We ran Hartree-Fock on NaSbTe2 in Amm2 (P1-type order, 50% pairs of dissimilar atoms) (remark: doubtful: it includes the strain energy of another functional's geometry) and found that its configurational energy (C2/c ordering taken as zero) is 152.1 meV per atom.
We ran HSE12s on Pb3SSe2 in C2/m (Immm-ordered) (remark: doubtful: it includes the strain energy of another functional's geometry) and found that its configurational energy (C2/c ordering taken as zero) is 0.197 meV per atom.
When Pb3S2Te in C2/m (Immm-ordered) is calculated with DFT-r2SCAN, the configurational energy (C2/c ordering taken as zero) is 4.645 meV per atom.